Simulation summary

r²SCAN predicts that ScAlNb2O8 (space group Cm) (remark: doubtful) has a hole mass (harmonic mean over directions) of 4.758 m_e.
LDA predicts that orthorhombic Pt₂HfLa (space group Amm2) has a density of states within about 0.2 eV of the Fermi level of 0.618 states/eV per atom and a mean Fermi velocity of 4.430 10⁵ m/s.
r²SCAN gives tetragonal Al₂AgCo (space group P4/mmm) (remark: doubtful: it includes the strain energy of another functional's geometry) an energy of formation of -0.3 eV/atom.
EAM (force field) predicts that monoclinic ZrCu (space group Cm) ((001) plane strained biaxially by -1%) (remark: doubtful: it relaxed to a cell whose proportions differ from the given one's by over 8%) has a volume of 18 Å³/atom.